Relaxed structures from a DFT study of Li on Zn's site at the S core of the 30° Shockley partial in ZnS (F-43m)

They can include metastable forms and reference structures, such as a clean host or a free molecule. Learned potentials proposed many of the starting structures, and made any amorphous part.

The defect in the dipole's cell (LiS288Zn287, charge +3), relaxed in r2SCAN:
576
Lattice="20.4859 -18.6917 0.9476 19.2474 18.6917 -1.1336 0 0 15.2456" pbc="T T T"
Zn 12.666 9.686 -0.47
Zn 25.89 9.749 -0.531
S 12.691 12.042 -0.463
S 25.89 12.074 -0.496
S 21.545 5.832 -0.363
Zn 17.101 6.585 -0.365
Zn 23.724 6.632 -0.425
S 17.096 8.921 -0.4
S 23.706 8.956 -0.446
Zn 19.293 9.706 -0.397
S 19.31 12.042 -0.38
Zn 14.908 12.801 -0.394
Zn 21.503 12.834 -0.409
Zn 21.61 3.507 -0.274
S 21.552 15.17 -0.343
Zn 17.177 15.936 -0.309
S 24.021 -0.399 -0.074
Zn 19.618 0.392 -0.063
Zn 26.153 0.443 -0.107
S 17.436 -0.404 -0.015
Zn 13.21 0.41 -0.015
S 22.009 -3.502 0.096
Zn 17.594 -2.731 0.124
Zn 24.206 -2.737 0.115
S 15.403 -3.525 0.232
S 28.752 -3.438 0.218
Zn 15.459 -5.859 0.276
Zn 28.739 -5.822 0.303
Zn 11.042 -2.883 0.309
S 13.262 -6.635 0.427
Zn 8.838 -5.876 0.539
Zn 30.993 -2.773 0.537
S 8.849 -3.539 0.596
S 35.445 -3.543 0.622
Zn 8.933 0.463 0.633
Zn 4.492 -2.72 0.741
S 37.786 -0.413 0.747
S 31.183 -0.394 0.806
Zn 35.613 0.384 0.796
S 4.614 -0.386 0.879
Zn 2.427 0.412 0.922
S 35.749 2.715 0.979
S 9.334 2.692 1.09
Zn 4.808 3.533 1.07
Zn 31.468 3.601 1.11
S 31.444 5.9 1.18
Zn 7.107 6.626 1.201
Zn 29.255 0.629 1.315
S 29.252 2.876 1.346
Zn 11.616 3.395 1.41
S 11.555 5.748 1.396
Zn 27.016 6.687 1.352
S 13.769 8.898 1.448
S 27.011 9 1.364
Zn 24.798 12.857 1.422
S 24.849 5.862 1.477
Zn 13.764 6.547 1.478
Zn 20.422 6.605 1.54
S 20.405 8.936 1.508
Zn 15.976 9.68 1.499
Zn 22.595 9.731 1.465
S 16.003 12.025 1.514
S 22.609 12.064 1.488
Zn 18.207 12.811 1.528
S 16.123 2.692 1.64
S 22.733 2.72 1.639
Zn 24.886 3.545 1.556
S 18.23 5.814 1.55
S 18.259 15.151 1.592
Zn 20.459 15.953 1.569
Zn 18.316 3.485 1.65
S 20.741 -0.404 1.841
S 27.321 -0.379 1.828
Zn 22.908 0.399 1.818
Zn 16.291 0.381 1.864
S 23.083 -15.95 2.013
Zn 18.709 -15.177 2.049
S 18.703 -3.517 2.025
S 25.357 -3.483 2.039
Zn 20.893 -2.734 1.995
S 14.062 -0.433 1.985
S 18.765 -12.845 2.124
S 25.373 -12.827 2.097
Zn 20.971 -12.056 2.087
S 20.989 -9.72 2.117
Zn 23.195 -8.943 2.112
S 23.187 -6.6 2.089
Zn 18.767 -5.849 2.101
Zn 25.393 -5.837 2.121
Zn 14.29 -2.754 2.124
Zn 27.568 -2.748 2.086
Zn 14.412 -12.054 2.213
S 27.618 -9.719 2.173
Zn 16.598 -8.96 2.173
S 16.57 -6.631 2.168
S 29.849 -6.599 2.229
S 14.398 -9.738 2.261
Zn 29.834 -8.964 2.274
Zn 12.131 -5.82 2.313
S 12.06 -3.442 2.327
Zn 9.967 -8.94 2.389
S 9.948 -6.612 2.438
Zn 32.076 -5.878 2.384
S 32.115 -3.516 2.446
Zn 34.355 -2.77 2.53
Zn 7.801 -2.732 2.535
S 5.606 -3.499 2.624
S 8.047 -0.392 2.641
S 34.492 -0.421 2.692
Zn 5.789 0.41 2.745
Zn 32.36 0.429 2.734
Zn 38.877 0.392 2.665
S 1.324 -0.4 2.803
Zn 34.698 3.523 2.896
S 5.956 2.733 2.956
S 32.484 2.741 3
Zn 8.185 3.501 2.988
S 8.218 5.832 3.112
Zn 30.344 6.673 3.099
S 28.137 5.93 3.246
S 10.453 8.921 3.244
Zn 28.116 3.639 3.263
Zn 10.447 6.565 3.274
Zn 12.667 9.683 3.344
Zn 25.888 9.746 3.278
S 12.69 12.037 3.347
S 25.884 12.069 3.319
S 12.727 2.623 3.444
S 14.89 5.784 3.411
S 21.546 5.832 3.447
Zn 17.098 6.574 3.446
Zn 23.725 6.631 3.385
S 17.088 8.912 3.41
S 23.704 8.955 3.365
Zn 19.288 9.702 3.413
S 19.308 12.039 3.43
Zn 14.906 12.799 3.419
Zn 21.503 12.834 3.399
S 26.004 2.75 3.467
Zn 14.957 3.456 3.505
Zn 21.62 3.507 3.538
S 21.554 15.17 3.461
Zn 17.176 15.934 3.505
S 19.444 2.709 3.565
S 17.451 -0.415 3.747
S 24.021 -0.399 3.743
Zn 19.63 0.388 3.725
Zn 26.154 0.444 3.708
S 19.783 -15.967 3.95
Zn 21.987 -15.164 3.919
S 22.01 -3.502 3.914
Zn 17.597 -2.741 3.921
Zn 24.207 -2.736 3.928
S 22.062 -12.831 3.991
Zn 17.684 -12.061 4.039
Zn 24.27 -12.044 3.997
S 24.302 -9.705 4.023
Zn 19.889 -8.95 4.027
S 19.867 -6.614 4.011
S 26.524 -6.584 4.038
Zn 22.068 -5.841 3.991
S 15.408 -3.542 4.002
S 28.751 -3.437 4.029
Zn 13.147 0.416 3.972
S 15.477 -12.844 4.112
S 17.685 -9.73 4.077
Zn 26.514 -8.938 4.069
Zn 15.465 -5.874 4.074
Zn 28.738 -5.821 4.116
Zn 13.287 -8.971 4.162
S 13.264 -6.644 4.17
S 11.076 -9.705 4.28
Zn 30.992 -2.773 4.348
Zn 8.831 -5.886 4.361
S 8.822 -3.553 4.444
S 35.443 -3.546 4.434
Zn 11.017 -2.894 4.351
Zn 4.495 -2.715 4.536
S 4.628 -0.378 4.62
S 31.183 -0.395 4.617
S 37.784 -0.416 4.565
Zn 35.611 0.38 4.611
Zn 2.434 0.412 4.695
Zn 8.868 0.461 4.657
S 35.749 2.711 4.791
S 9.286 2.724 4.938
Zn 4.825 3.532 4.857
Zn 31.47 3.606 4.922
S 31.443 5.906 4.992
Zn 7.108 6.622 5.013
S 10.98 -0.56 5.075
Zn 29.258 0.633 5.126
S 29.254 2.88 5.157
S 11.548 5.766 5.216
Zn 27.012 6.678 5.164
S 27.002 8.989 5.175
Zn 24.782 12.839 5.234
Zn 11.555 3.424 5.275
S 24.844 5.857 5.289
Zn 13.765 6.555 5.305
S 13.77 8.901 5.261
S 20.402 8.935 5.319
Zn 15.979 9.682 5.313
Zn 22.592 9.724 5.276
S 16.005 12.026 5.324
S 22.596 12.054 5.3
Zn 18.21 12.813 5.34
S 16.124 2.702 5.432
Zn 24.884 3.541 5.369
S 18.232 5.822 5.362
Zn 20.426 6.606 5.351
S 18.267 15.154 5.402
Zn 20.47 15.959 5.378
S 22.731 2.717 5.454
Zn 18.32 3.499 5.452
S 27.326 -0.377 5.64
Zn 22.893 0.394 5.632
S 20.719 -0.401 5.658
Zn 16.448 0.404 5.664
S 23.095 -15.95 5.812
S 18.687 -3.51 5.841
Zn 20.883 -2.731 5.808
S 14.303 -0.458 5.763
Zn 18.706 -15.179 5.863
S 18.765 -12.847 5.936
S 25.375 -12.828 5.896
Zn 20.969 -12.055 5.901
S 20.99 -9.72 5.929
Zn 23.194 -8.941 5.927
S 23.189 -6.599 5.901
Zn 18.758 -5.844 5.915
Zn 25.394 -5.835 5.933
S 25.359 -3.482 5.851
Zn 14.36 -2.793 5.928
Zn 27.569 -2.745 5.898
Zn 14.407 -12.032 6.026
S 27.619 -9.723 5.981
Zn 16.589 -8.952 5.987
S 16.556 -6.62 5.986
S 29.849 -6.608 6.037
S 14.381 -9.71 6.075
Zn 29.837 -8.974 6.084
Zn 12.177 -6.003 6.117
S 12.217 -3.691 6.124
Zn 9.957 -8.965 6.201
S 9.948 -6.644 6.247
Zn 32.074 -5.882 6.196
S 32.113 -3.519 6.257
Zn 34.352 -2.772 6.342
S 5.552 -3.522 6.436
Zn 7.725 -2.746 6.355
S 7.743 -0.402 6.48
S 34.488 -0.423 6.505
Zn 32.357 0.429 6.545
Zn 38.899 0.387 6.474
S 1.357 -0.393 6.609
Zn 5.596 0.454 6.573
Zn 34.697 3.522 6.705
S 32.483 2.741 6.81
S 5.915 2.759 6.775
Zn 8.155 3.521 6.84
S 8.209 5.845 6.934
Zn 30.346 6.675 6.914
Zn 28.118 3.64 7.076
S 28.138 5.931 7.058
Zn 10.444 6.565 7.114
S 10.452 8.921 7.057
Zn 25.89 9.75 7.092
S 25.89 12.075 7.127
S 11.054 -0.57 7.192
S 12.767 2.669 7.211
S 14.9 5.805 7.224
Zn 23.724 6.632 7.198
S 17.091 8.919 7.223
S 23.706 8.956 7.177
Zn 12.666 9.682 7.162
Zn 19.291 9.705 7.227
S 12.69 12.036 7.158
S 19.308 12.041 7.243
Zn 14.907 12.798 7.231
Zn 21.501 12.834 7.214
S 26.005 2.75 7.279
Zn 14.979 3.481 7.314
S 21.544 5.832 7.26
Zn 17.107 6.585 7.263
S 21.55 15.169 7.278
Zn 17.176 15.935 7.313
S 19.433 2.711 7.375
Zn 21.613 3.507 7.35
Zn 26.154 0.444 7.517
S 17.443 -0.406 7.614
S 24.023 -0.399 7.55
Zn 13.187 0.419 7.591
Zn 19.625 0.391 7.563
Zn 21.992 -15.167 7.721
S 22.011 -3.503 7.721
Zn 17.598 -2.733 7.75
Zn 24.207 -2.737 7.739
S 19.787 -15.969 7.758
S 22.064 -12.833 7.799
Zn 17.684 -12.062 7.849
Zn 24.274 -12.05 7.806
S 24.303 -9.709 7.833
Zn 19.889 -8.951 7.837
S 19.869 -6.615 7.817
S 26.524 -6.583 7.848
Zn 22.069 -5.841 7.802
S 28.751 -3.436 7.84
S 15.477 -12.845 7.916
S 17.687 -9.732 7.883
Zn 26.514 -8.938 7.879
Zn 15.46 -5.861 7.902
Zn 28.738 -5.82 7.924
S 15.407 -3.526 7.86
Zn 11.045 -2.89 7.938
Zn 13.287 -8.961 8.007
S 11.077 -9.703 8.096
S 13.262 -6.634 8.054
Zn 8.837 -5.873 8.161
S 8.848 -3.535 8.215
S 35.444 -3.546 8.244
Zn 30.993 -2.773 8.16
Zn 8.899 0.47 8.278
Zn 4.49 -2.72 8.362
S 31.183 -0.395 8.429
S 37.786 -0.414 8.369
Zn 35.613 0.383 8.418
S 4.614 -0.386 8.493
Zn 2.426 0.411 8.54
S 35.749 2.714 8.601
S 9.322 2.691 8.727
Zn 4.797 3.538 8.68
Zn 31.469 3.601 8.734
S 31.444 5.9 8.803
Zn 7.103 6.633 8.84
Zn 29.255 0.629 8.939
S 29.253 2.876 8.969
S 11.55 5.747 9.029
Zn 27.017 6.687 8.974
S 27.012 9 8.986
Zn 24.795 12.853 9.045
Zn 11.608 3.387 9.108
S 24.849 5.862 9.099
Zn 13.758 6.548 9.127
S 13.768 8.899 9.075
S 20.404 8.934 9.13
Zn 15.975 9.68 9.128
Zn 22.593 9.729 9.088
S 16.002 12.025 9.137
S 22.607 12.061 9.11
S 16.099 2.697 9.245
Zn 24.886 3.545 9.179
S 18.228 5.813 9.175
Zn 20.421 6.603 9.163
Zn 18.206 12.811 9.152
S 18.259 15.151 9.214
Zn 20.459 15.953 9.192
S 22.733 2.72 9.262
Zn 18.298 3.484 9.266
Zn 22.909 0.399 9.443
S 20.743 -0.404 9.467
S 27.323 -0.379 9.452
Zn 16.277 0.386 9.482
S 23.076 -15.95 9.625
Zn 20.895 -2.734 9.62
S 14.047 -0.415 9.588
Zn 18.709 -15.178 9.671
S 18.765 -12.846 9.747
S 25.37 -12.823 9.713
Zn 20.971 -12.056 9.711
S 20.989 -9.72 9.741
Zn 23.196 -8.943 9.738
S 23.188 -6.6 9.713
Zn 18.768 -5.849 9.725
Zn 25.394 -5.837 9.746
S 18.705 -3.517 9.651
S 25.358 -3.483 9.663
Zn 14.282 -2.737 9.741
Zn 27.569 -2.747 9.709
Zn 14.412 -12.054 9.836
S 27.617 -9.713 9.792
Zn 16.599 -8.96 9.797
S 16.572 -6.632 9.792
S 29.849 -6.597 9.845
S 14.398 -9.737 9.884
Zn 29.835 -8.962 9.894
Zn 12.129 -5.813 9.94
Zn 9.967 -8.938 10.011
Zn 32.076 -5.878 10.007
S 12.056 -3.435 9.957
S 9.947 -6.609 10.059
S 32.115 -3.516 10.067
S 5.598 -3.504 10.245
Zn 34.355 -2.77 10.153
Zn 7.793 -2.742 10.159
S 8.024 -0.409 10.263
S 34.493 -0.42 10.315
Zn 38.878 0.391 10.286
S 1.325 -0.4 10.424
Zn 5.777 0.412 10.368
Zn 32.361 0.429 10.356
Zn 34.7 3.522 10.519
S 5.916 2.734 10.562
S 32.485 2.741 10.623
Zn 8.145 3.498 10.641
S 8.219 5.838 10.728
Zn 30.344 6.674 10.722
Zn 28.116 3.64 10.887
S 28.137 5.931 10.869
Zn 10.462 6.573 10.941
S 10.449 8.939 10.857
Zn 25.888 9.745 10.901
S 25.884 12.067 10.941
S 14.892 5.789 11.039
Zn 23.724 6.63 11.008
S 17.092 8.914 11.034
S 23.704 8.954 10.987
Zn 12.664 9.687 10.975
Zn 19.289 9.702 11.037
S 12.691 12.043 10.969
Zn 14.907 12.802 11.043
Zn 21.503 12.834 11.022
S 12.717 2.643 11.052
S 26.004 2.75 11.09
Zn 14.904 3.451 11.123
S 21.545 5.831 11.07
Zn 17.091 6.574 11.073
S 19.309 12.04 11.052
S 21.553 15.17 11.084
Zn 17.177 15.936 11.128
S 19.434 2.71 11.18
Zn 21.612 3.506 11.158
Zn 19.62 0.39 11.345
Zn 26.154 0.443 11.332
S 17.44 -0.411 11.364
S 24.022 -0.399 11.367
Zn 21.988 -15.165 11.54
S 22.011 -3.502 11.539
Zn 17.59 -2.736 11.541
S 19.783 -15.968 11.571
S 22.063 -12.832 11.613
Zn 24.273 -12.047 11.622
S 24.305 -9.707 11.646
S 19.868 -6.615 11.635
Zn 22.07 -5.842 11.616
S 15.403 -3.538 11.617
Zn 24.208 -2.737 11.552
Zn 13.132 0.471 11.586
S 15.478 -12.844 11.735
Zn 17.685 -12.062 11.663
S 17.687 -9.731 11.701
Zn 19.89 -8.951 11.651
Zn 26.518 -8.939 11.695
S 26.526 -6.583 11.661
Zn 15.463 -5.869 11.694
Zn 28.74 -5.821 11.737
S 28.752 -3.437 11.651
Zn 13.286 -8.969 11.785
S 13.263 -6.643 11.792
S 11.075 -9.704 11.902
Zn 8.831 -5.885 11.984
Zn 11.009 -2.865 11.984
Zn 30.993 -2.773 11.971
S 8.82 -3.555 12.066
S 35.445 -3.543 12.057
Zn 4.494 -2.716 12.161
S 4.625 -0.381 12.246
S 31.183 -0.394 12.239
S 37.786 -0.414 12.188
Zn 35.613 0.381 12.234
Zn 2.433 0.412 12.319
Zn 8.818 0.472 12.287
S 35.751 2.711 12.414
S 9.207 2.696 12.522
Zn 4.819 3.527 12.482
Zn 31.47 3.606 12.544
S 31.444 5.906 12.614
Zn 7.118 6.616 12.635
S 10.958 -0.548 12.707
Zn 29.258 0.633 12.749
S 29.254 2.88 12.78
S 11.55 5.797 12.826
Zn 27.011 6.677 12.787
S 27.001 8.988 12.798
S 24.843 5.857 12.911
Zn 13.722 6.56 12.921
S 13.781 8.918 12.883
S 20.403 8.935 12.942
Zn 15.982 9.689 12.935
Zn 22.592 9.723 12.899
S 16.01 12.034 12.947
S 22.595 12.052 12.923
Zn 24.781 12.835 12.856
S 16.119 2.707 13.047
Li 11.516 3.396 12.951
Zn 24.88 3.54 12.991
S 18.234 5.822 12.984
Zn 20.425 6.605 12.973
Zn 18.214 12.817 12.963
S 18.27 15.157 13.026
Zn 20.472 15.961 13.003
S 22.727 2.717 13.074
Zn 18.307 3.498 13.07
S 20.714 -0.4 13.277
S 27.326 -0.378 13.263
Zn 16.426 0.412 13.281
Zn 22.888 0.394 13.253
S 23.087 -15.951 13.436
Zn 20.879 -2.729 13.429
S 14.286 -0.459 13.367
Zn 18.71 -15.179 13.487
S 25.378 -12.831 13.52
Zn 20.972 -12.058 13.525
S 23.191 -6.601 13.525
Zn 18.756 -5.842 13.536
S 18.684 -3.508 13.461
S 25.36 -3.483 13.474
Zn 14.353 -2.784 13.542
Zn 27.571 -2.747 13.521
S 18.767 -12.848 13.559
Zn 14.407 -12.032 13.648
S 20.992 -9.722 13.553
S 27.623 -9.724 13.604
Zn 16.589 -8.95 13.609
Zn 23.198 -8.944 13.551
S 16.555 -6.618 13.606
Zn 25.396 -5.837 13.557
S 14.381 -9.71 13.697
Zn 29.842 -8.97 13.705
S 29.849 -6.602 13.66
Zn 12.174 -6 13.738
S 12.213 -3.69 13.744
Zn 9.956 -8.966 13.824
Zn 32.075 -5.879 13.819
S 9.947 -6.645 13.87
S 32.114 -3.516 13.88
Zn 7.722 -2.755 13.98
Zn 34.353 -2.77 13.965
S 5.548 -3.528 14.06
S 7.729 -0.422 14.119
S 34.489 -0.421 14.127
Zn 38.901 0.388 14.098
S 1.359 -0.392 14.235
Zn 32.358 0.429 14.167
Zn 5.595 0.453 14.201
Zn 34.698 3.522 14.328
S 32.483 2.741 14.433
S 5.898 2.755 14.407
Zn 8.15 3.508 14.407
Zn 30.345 6.674 14.536
S 8.214 5.837 14.556
Zn 28.116 3.639 14.698
S 28.138 5.93 14.681
Zn 10.461 6.575 14.681
S 10.449 8.938 14.686
S 11.053 -0.569 14.823
S 14.905 5.803 14.836
S 12.84 2.622 14.893
S 26.004 2.75 14.9
S 19.431 2.712 14.995
Zn 14.984 3.472 14.95
S 19.79 -15.969 15.384
Zn 21.997 -15.169 15.351
S 22.067 -12.835 15.425
Zn 24.279 -12.055 15.429
S 19.868 -6.615 15.438
Zn 22.069 -5.841 15.423
S 15.478 -12.845 15.538
Zn 17.684 -12.062 15.471
S 17.686 -9.731 15.504
S 24.306 -9.712 15.457
Zn 19.889 -8.95 15.458
Zn 26.519 -8.942 15.501
S 26.526 -6.586 15.473
Zn 13.286 -8.962 15.628
S 11.076 -9.704 15.719
